Computed values

Within a hydrogen-like model (on r2SCAN's band mass), germanium-site vanadium in Ba<sub>5</sub>Ge<sub>2</sub>N<sub>6</sub> (C2/c, no. 15) (remark: a hydrogen-like estimate) is found to have an E<sub>C</sub> − E<sub>D</sub> of 0.01 eV and an ionisation energy of the defect's deepest level with respect to the closer band edge of 0.01 eV. Within r2SCAN+rVV10, against HSE06's band edges, interstitial F in Hg2CdTe2Se (Cmc21) is found to have an E<sub>C</sub> − E<sub>D</sub> of 0.36 eV, an E<sub>A</sub> − E<sub>V</sub> of 0.12 eV and an ionisation energy of the defect's deepest level with respect to the closer band edge of 0.12 eV. The silver interstitial (Ag<sub>i</sub>) in Cu<sub>2</sub>HgSnSe<sub>2</sub>S<sub>2</sub> (C2, no. 5) was studied in a hydrogen-like model (on r2SCAN's band mass) (remark: a hydrogen-like estimate), where its E<sub>C</sub> − E<sub>D</sub> equals 0.00 eV and its ionisation energy of the defect's deepest level with respect to the closer band edge equals 0.00 eV. Within r2SCAN, against HSE06's band edges, a lithium interstitial (Li<sub>i</sub>) in lithium triniobate (LiNb<sub>3</sub>O<sub>8</sub>) (P2<sub>1</sub>/c, no. 14) is found to have an E<sub>C</sub> − E<sub>D</sub> of 0.53 eV and an ionisation energy of the defect's deepest level with respect to the closer band edge of 0.53 eV. Interstitial S in orthorhombic Y2W3O12 (Pbcn) was studied in r2SCAN, against HSE06's band edges, where its E<sub>C</sub> − E<sub>D</sub> equals 3.86 eV, its E<sub>A</sub> − E<sub>V</sub> equals 4.23 eV and its ionisation energy of the defect's deepest level with respect to the closer band edge equals 2.29 eV. The lithium interstitial (Li<sub>i</sub>) in CdBe<sub>2</sub>Se<sub>3</sub> (Fdd2, no. 43) was studied in r2SCAN, against HSE06's band edges, where its E<sub>C</sub> − E<sub>D</sub> equals 0.27 eV, its E<sub>A</sub> − E<sub>V</sub> equals 3.06 eV and its ionisation energy of the defect's deepest level with respect to the closer band edge equals 0.27 eV. Within r2SCAN+rVV10, against HSE06's band edges, Si on Te's site in MgZnTe2 (P-4m2) is found to have an E<sub>C</sub> − E<sub>D</sub> of 2.12 eV, an E<sub>A</sub> − E<sub>V</sub> of 1.00 eV and an ionisation energy of the defect's deepest level with respect to the closer band edge of 1.00 eV. Interstitial Co in monoclinic Dy2O3 (C2/m) was studied in r2SCAN, against HSE06's band edges (remark: 4f levels left out), where its E<sub>C</sub> − E<sub>D</sub> equals 1.33 eV, its E<sub>A</sub> − E<sub>V</sub> equals 5.32 eV and its ionisation energy of the defect's deepest level with respect to the closer band edge equals 2.59 eV. The nickel interstitial (Ni<sub>i</sub>) in ordered Sr<sub>0.75</sub>Ca<sub>0.25</sub>O (Pm-3m, no. 221) was studied in r2SCAN, against HSE06's band edges, where its E<sub>C</sub> − E<sub>D</sub> equals 2.03 eV and its ionisation energy of the defect's deepest level with respect to the closer band edge equals 2.03 eV. Within r2SCAN, against HSE06's band edges, a palladium interstitial (Pd<sub>i</sub>) in SrPdTeO<sub>6</sub> (P312, no. 149) is found to have an E<sub>C</sub> − E<sub>D</sub> of 1.16 eV, an E<sub>A</sub> − E<sub>V</sub> of 3.13 eV and an ionisation energy of the defect's deepest level with respect to the closer band edge of 1.59 eV. Silicon-site phosphorus (P<sub>Si</sub>) in SiN<sub>2</sub> (Pa-3, no. 205) was studied in r2SCAN, against HSE06's band edges, where its E<sub>C</sub> − E<sub>D</sub> equals 1.81 eV, its E<sub>A</sub> − E<sub>V</sub> equals 4.92 eV and its ionisation energy of the defect's deepest level with respect to the closer band edge equals 1.81 eV. Within r2SCAN, against HSE06's band edges, silicon-site molybdenum (Mo<sub>Si</sub>) in strontium metasilicate (SrSiO<sub>3</sub>) (Pm-3m, no. 221) is found to have an E<sub>C</sub> − E<sub>D</sub> of 2.13 eV, an E<sub>A</sub> − E<sub>V</sub> of 3.24 eV and an ionisation energy of the defect's deepest level with respect to the closer band edge of 2.13 eV. Within r2SCAN, against HSE06's band edges, bismuth-site titanium (Ti<sub>Bi</sub>) in Bi<sub>2</sub>Mg<sub>4</sub>O<sub>9</sub> (P-3c1, no. 165) is found to have an E<sub>C</sub> − E<sub>D</sub> of 1.53 eV, an E<sub>A</sub> − E<sub>V</sub> of 1.31 eV and an ionisation energy of the defect's deepest level with respect to the closer band edge of 1.31 eV. Within r2SCAN, against HSE06's band edges, silicon-site bismuth (Bi<sub>Si</sub>) in Zn<sub>2</sub>GeSiP<sub>4</sub> (I-4, no. 82) is found to have an E<sub>C</sub> − E<sub>D</sub> of 0.73 eV, an E<sub>A</sub> − E<sub>V</sub> of 1.72 eV and an ionisation energy of the defect's deepest level with respect to the closer band edge of 0.73 eV. Silver-site titanium (Ti<sub>Ag</sub>) in Ag<sub>3</sub>SbS<sub>4</sub> (Pmn2<sub>1</sub>, no. 31) was studied in r2SCAN, against HSE06's band edges, where its E<sub>C</sub> − E<sub>D</sub> equals 0.43 eV, its E<sub>A</sub> − E<sub>V</sub> equals 0.76 eV and its ionisation energy of the defect's deepest level with respect to the closer band edge equals 0.43 eV. The hydrogen interstitial (H<sub>i</sub>) in thoreaulite (SnTa<sub>2</sub>O<sub>6</sub>) was studied in r2SCAN, against HSE06's band edges, where its E<sub>C</sub> − E<sub>D</sub> equals 0.71 eV, its E<sub>A</sub> − E<sub>V</sub> equals 2.32 eV, its ionisation energy of the defect's deepest level with respect to the closer band edge equals 0.71 eV and its H⁺ interstitial formation energy at the top of the valence band (chemical potential from H<sub>2</sub> gas) equals -0.35 eV.